| formula | system | method | remark | result |
|---|---|---|---|---|
| hexagonal lanthana | Zr_La–F_O, charge 0, on the O site with 6 La at 2.73 Å, atom: F with 5 La at 2.62 to 2.91 Å, 6 O at 2.95 to 3.20 Å and 1 Zr at 3.34 Å, part of the defect | PBEsol ΔSCF on r2SCAN geometries | such values missed their lab check, which had only other elements | F 1s core-level shift with respect to F_O in the +1 charge state -0.40 eV |
| gaseous Ir(MeCp)(C4H6) | name: (butadiene)(methylcyclopentadienyl)iridium | G0W0@ωB97X-D3(BJ)//ωB97X-D3(BJ) | not checked against measurements | ionisation energy of occupied level 1, counted from the highest, degenerate levels grouped 7.2 eV; ionisation energy of occupied level 2, counted from the highest, degenerate levels grouped 8.0 eV; ionisation energy of occupied level 3, counted from the highest, degenerate levels grouped 8.2 eV; ionisation energy of occupied level 4, counted from the highest, degenerate levels grouped 8.6 eV; ionisation energy of occupied level 5, counted from the highest, degenerate levels grouped 10.3 eV; ionisation energy of occupied level 6, counted from the highest, degenerate levels grouped 11.2 eV |
| pristine TiN (100) facet | Cl atom (bonded to Si, and to Ti of the surface; Cl-Si 2.17 Å, Cl-surface Ti 2.71 Å) of intact adsorbed SiMeCl3, coverage = 0.86/nm2 | r2SCAN ΔSCF on r2SCAN+rVV10 geometries | its lab check passed, but had no case like this; at best metastable, as a reacted form is lower | Cl 2p3/2 core-level binding energy relative to E_F (calibrated against one experimental peak) 200.18 eV |
| aqueous-phase Si–Cl bond breaking induced by the OH⁻ ion in Si(SiH3)3–Cl (model cluster for halogen-etched silicon) | 1 M etchant, 4 more waters treated explicitly, associative channel | PBE0-D3(BJ)/SMD//B3LYP-D4 | this method missed its lab check; in ωB97M-V/SMD it lies below a neighboring minimum, so is no barrier from that side | free energy of the second transition state (Si–Cl bond breaking and 2 hydrogen transfers) with respect to the isolated reactants at 25 °C 9.9 kJ mol⁻¹ |